Simulation summary

## La2Pt6ZnP (space group Pmmn)
r2SCAN results
imaginary part of the interband dielectric function at 0.5 eV: 77
imaginary part of the interband dielectric function at 0.75 eV: 54
imaginary part of the interband dielectric function at 1 eV: 28
imaginary part of the interband dielectric function at 1.25 eV: 21
imaginary part of the interband dielectric function at 1.5 eV: 21
imaginary part of the interband dielectric function at 2 eV: 19